{"formula": "bare Ru(0001)", "case": "band of the bend of CH bonded to two C and Ru (the 6th highest in wavenumber of 7 such; 2 modes per cell) at the reacting site after the step aniline → NHPh* + H* (aniline dissociates at a bond to H), 1.0 nm² cell", "xc": "rev-vdW-DF2", "remark": "such values missed their lab check in r2SCAN+rVV10; the product may have lower forms", "intensity-weighted band centre (harmonic) [cm-1]": 848}
{"formula": "wurtzite CdSe", "sg": "P63mc", "case": "Ge on Se's site", "xc": "r2SCAN+rVV10 with HSE06 band edges", "remark": "a further charge may be stable", "lowest value of q among the stable charge states [e]": -1}
{"formula": "m-ZrO2(-111) hydroxylated with 4.5 bridging OH nm⁻²", "case": "reaction [C2H5O]* + HfCl4 → Cl* + [C2H5O]HfCl3* at a full inhibitor layer of ethanol (bound by EtOH + OH* → C2H5O* + H2O; 4.5 per nm²), supercell area 1.33 nm², p_gas = 10 Pa", "xc": "transition-state theory on optB88-vdW//r2SCAN+rVV10", "remark": "not checked against measurements; from a constrained structure, not a true saddle; in the adsorbed product the ligand only bridges to the surface; other bonds change too; with estimated vibrations", "log10 k_r (reverse reaction, k_r in s⁻¹) at 250 °C": -4.8}
{"formula": "H-covered GaN(000-1)", "case": "neutral O atom on N's site, H on three top atoms in four, 1.05 nm² cell", "xc": "RPBE//r2SCAN+rVV10", "remark": "r2SCAN+rVV10 missed its lab check; the polar slab has an unscreened field", "segregation energy from the fifth atomic layer to the top atomic layer (a covered site) (negative if favourable) [eV]": 0.89, "fifth-to-third atomic layer segregation energy ΔE_seg (negative when energetically favored) [eV]": -0.03}
{"formula": "clean Cu(111)", "case": "bis(ethylcyclopentadienyl)ruthenium adsorbed on a full inhibitor layer of diethyl sulfide (bound by Et2S → C4H9S* + ½ H2; 2.7 per nm²), less one molecule per cell,, 1.48 nm² periodic slab model", "xc": "optB88-vdW//r2SCAN+rVV10", "remark": "not checked against measurements", "molecular adsorption energy, E(surface + molecule) − E(surface) − E(molecule) [eV]": -1.18}
{"formula": "rutile SnO2", "sg": "P42/mnm", "case": "Al on Sn's site, charge 0, spin 1/2, about C2v symmetry, nucleus: Sn with 6 O at 2.06 to 2.11 Å, 4.8 Å from the atom with the most spin", "xc": "r2SCAN on HSE06 geometries", "remark": "the isotropic part lacks core polarization", "isotropic ¹¹⁹Sn hyperfine coupling constant A_iso [MHz]": 15.9, "axial component b of the tin-119 hyperfine tensor (A∥ = A_iso + 2b) [MHz]": 0.46}
{"formula": "TiN(100) (clean surface)", "case": "reaction Ru(tmm)(CO)3 → Ru(tmm)(CO)2* + CO* (Ru(tmm)(CO)3 = tricarbonyl(trimethylenemethane)ruthenium) at a full inhibitor layer of butylamine (bound by BuNH2 → C4H10N* + ½ H2; 5.6 per nm²), supercell area 1.78 nm², p_gas = 10 Pa", "xc": "transition-state theory on optB88-vdW//r2SCAN+rVV10", "remark": "not checked against measurements; from a constrained structure, not a true saddle; its electronic state is in doubt; the final products' energy is unknown; with estimated vibrations", "log10(r_net / s⁻¹) per site at 150 °C, competing reactions neglected": -46.3, "log10(r_net / s⁻¹) per site at 250 °C, competing reactions neglected": -37.9, "log10(r_net / s⁻¹) per site at 350 °C, competing reactions neglected": -32.2}
{"formula": "amorphous In-Ga-Zn oxide (In:Ga:Zn = 5:1:3)", "case": "In atom (bonded to 4 O; to 5 O without the defect; 2.88 Å from the defect) at interstitial H (charge -1; as a hydroxyl; nearest metals Zn at 2.4 Å, Zn at 2.5 Å, In at 2.5 Å, In at 2.9 Å and In at 3.3 Å)", "xc": "r²SCAN", "remark": "such values missed their lab check, which had only other elements; a learned potential made the glass; it may ionize in a larger cell; metals trap two of the electrons, and in HSE06 such forms are almost never as stable as charge +1; includes a lasting rearrangement of the glass", "¹¹⁵In quadrupole coupling C_Q (eQV_zz/h) [MHz]": -151, "quadrupolar asymmetry parameter η_Q": 0.77}
{"formula": "MgCp2 adsorbed on hydroxylated anatase TiO2(001), with 4.7 terminal OH per nm²", "case": "undissociated, 0.78 molecules/nm²", "xc": "ωB97M-V//r2SCAN+rVV10", "remark": "not checked against measurements; partly dissociated, with a bond stretched by over 18%; the real surface's reconstruction is left out", "electronic adsorption energy ΔE_ads, exothermic negative [eV]": -0.80}
{"formula": "t-Hf0.5Zr0.5O2 (112) slab in vacuum (P42/nmc, 8 cation layers)", "case": "alternating Hf/Zr planes, coverage of 3 O_ads (peroxo) per 37 Å² per side, indexed to a 3.6 × 3.6 × 5.2 Å cell", "xc": "one-shot HSE06 on r2SCAN+rVV10 orbitals and geometries", "remark": "this method missed its lab check; it may have no barrier to the lower form; only metastable; the k-mesh can miss a band edge", "E_vac − E_VBM(bulk) on the side with the higher vacuum level [eV]": 9.57, "E_vac − E_VBM(bulk) on the side with the lower vacuum level [eV]": 9.32}
{"formula": "the sublimation Ga2(NHtBu)2H4(s) → Ga2(NHtBu)2H4(g)", "case": "molecular crystal, space group Pccn, 4 formula units per primitive cell", "xc": "rev-vdW-DF2", "remark": "this method missed its lab check on differences between like compounds; this functional's sublimation energies depend on the pseudopotentials", "static sublimation energy without vibrational contributions [kJ mol⁻¹]": 95.3, "enthalpy of sublimation at 298 K, estimated as the static sublimation energy minus 2RT [kJ mol⁻¹]": 90.3, "crystal dissociation energy into unrelaxed monomers [kJ mol⁻¹]": 97.3, "ΔE_relax (isolated molecule, crystal geometry → optimized geometry) [kJ mol⁻¹]": -2.1}
{"formula": "CO adsorbate on the clean (110) surface of tungsten", "case": "undissociated, 0.88 molecules/nm²", "xc": "vdW-DF2", "shortest interfacial C-W bond, adsorbate C to substrate W [Å]": 2.03}